{"compound": "cristobalite-type BAsO4", "space_group": "I-4", "system": "Mo on As's site", "method": "r2SCAN with HSE06 band edges", "(0/1+) thermodynamic transition level above the valence band edge [eV]": 3.90, "donor ionization energy (0/1+) [eV]": 2.96, "acceptor ionization energy (1-/0) [eV]": 4.65, "(1-/0) thermodynamic transition level below the conduction band edge [eV]": 2.21, "(2-/1-) thermodynamic transition level above the valence band edge [eV]": 5.66, "(2-/1-) thermodynamic transition level below the conduction band edge [eV]": 1.20}